First-principles data

[DFT (r2SCAN)] tetragonal TmTiGe in P4/nmm: mean interband ε2 from 800 to 2500 nm = 19
[DFT (r2SCAN)] hexagonal Zr2PTe in P63/mmc: mean interband ε2 from 800 to 2500 nm = 29
[DFT (r2SCAN)] Co2RhSi2 in P4/mbm: mean interband ε2 from 800 to 2500 nm = 29
[DFT (r2SCAN)] ZrRhIn5 in P4/mmm: mean interband ε2 from 800 to 2500 nm = 22